Computed values

According to r²SCAN, against HSE06's band edges, interstitial Au in ZnHfN2 (P3m1) has a trap depth of the deepest defect level, relative to the nearest band edge of 0.23 eV.

At the r²SCAN+rVV10, against HSE06's band edges level, an As substitutional on Se (As$_{Se}$) in Ag$_2$In$_2$Se$_3$S (C2, No. 5) shows a trap depth of the deepest defect level, relative to the nearest band edge of 0.45 eV and an E$_A$ − E$_V$ of the dopant of 0.72 eV.

At the r²SCAN, against HSE06's band edges level, V on Ir's site in Ir3Si5 (P21/c) shows a trap depth of the deepest defect level, relative to the nearest band edge of 0.50 eV.

At the r²SCAN+rVV10, against HSE06's band edges level, the H interstitial (H$_{i}$) in rorisite (calcium chlorofluoride) (P4/nmm, No. 129) shows a trap depth of the deepest defect level, relative to the nearest band edge of 2.72 eV, a defect donor level below the conduction band edge of 2.72 eV, an E$_A$ − E$_V$ of 4.55 eV and a formation energy of interstitial H⁺ with the Fermi level at the valence band maximum of -1.10 eV.